Simulation summary

We ran DFT (PBEsol) on the (110) surface of NaPbIrH6 [F-43m] (5.2 Å film) and found that its CBM depth below vacuum is 2.6 eV. When the rhombohedral B4PAsSb2(11-20) surface [#160] (3.5 Å film) is calculated with r2SCAN meta-GGA, the CBM depth below vacuum is 4.0 eV. When the cubic IrSbTe(001) surface [#198] (6.4 Å film) is calculated with DFT (PBEsol), the CBM depth below vacuum is 4.4 eV. We ran rVV10 on a 2D form of orthorhombic WSTe [#51] (2 layers) and found that its CBM depth below vacuum is 4.0 eV. When the monoclinic Ag2GeTe3(010) surface [#9] (20.0 Å film) is calculated with mBEEF, the CBM depth below vacuum is 4.9 eV. We ran r2SCAN meta-GGA on the orthorhombic Ga2Al3P4As(010) surface [#44] (5.8 Å film) and found that its CBM depth below vacuum is 5.0 eV. When a 2D form of monoclinic Mo2Se3Te [#6] (1 layer) is calculated with rVV10 (remark: doubtful), the CBM depth below vacuum is 5.2 eV. When the orthorhombic LiFeO3(100) surface [#52] (7.1 Å film) is calculated with r2SCAN meta-GGA (remark: not the ground state), the CBM depth below vacuum is 6.7 eV. We ran HSE06 hybrid DFT on the (010) surface of TiSnS4 [P21/c] (9.2 Å film) and found that its CBM depth below vacuum is 4.8 eV. When the orthorhombic BeZnS2(010) surface [#31] (14.5 Å film) is calculated with HSE06 hybrid DFT, the CBM depth below vacuum is 2.7 eV. We ran HSE06+D3 on a 2D form of orthorhombic BaSeS [#63] (2 layers) and found that its CBM depth below vacuum is 3.1 eV. We ran HSE06+D3(BJ) on a 2D form of monoclinic V2Pt3S3Se7 [#8] (2 layers) (remark: doubtful) and found that its CBM depth below vacuum is 5.0 eV. When a 2D form of monoclinic V2CdBr6 [#12] (2 layers) is calculated with DFT-LDA (remark: not the ground state), the CBM depth below vacuum is 4.0 eV. We ran DFT (PBEsol) on the rhombohedral CsInBr3(10-10) surface [#148] (4.7 Å film) and found that its CBM depth below vacuum is 3.6 eV. We ran HSEsol on the tetragonal TaTi2O6(001) surface [#136] (4.5 Å film) (remark: doubtful: this k-mesh is coarse for a metal) and found that its CBM depth below vacuum is 2.9 eV. We ran HSE06 hybrid DFT on the hexagonal Li6AsSb(11-20) surface [#187] (6.7 Å film) and found that its CBM depth below vacuum is 3.0 eV. When the orthorhombic ZnSiO3(010) surface [#30] (3.6 Å film) is calculated with optB88-vdW, the CBM depth below vacuum is 3.8 eV. When the monoclinic La2AuP2O(110) surface [#12] (11.9 Å film) is calculated with MS1, the CBM depth below vacuum is 2.3 eV. We ran r2SCAN meta-GGA on the monoclinic Ba2PdPH(010) surface [#11] (8.8 Å film) and found that its CBM depth below vacuum is 1.4 eV. We ran HSE06 hybrid DFT on a Na-for-Ca substitution (Na_Ca) in a sheet of CaTlBr3 (1 in 6) (remark: doubtful) and found that its CBM depth below vacuum is 5.7 eV. We ran r2SCAN meta-GGA on the rhombohedral Ga3AlP2Sb2(11-20) surface [#160] (6.1 Å film) and found that its CBM depth below vacuum is 4.8 eV. We ran DFT (PBEsol) on a neutral Ti-on-Zr antisite in a sheet of ZrTiI4 (36-atom cell) and found that its CBM depth below vacuum is 3.8 eV. When the LiTiSi2O6 pyroxene(001) surface (9.9 Å film) is calculated with r2SCAN meta-GGA, the CBM depth below vacuum is 4.8 eV. We ran DFT (PBEsol) on the rhombohedral In2Al2BAs5(11-20) surface [#160] (4.0 Å film) and found that its CBM depth below vacuum is 3.8 eV.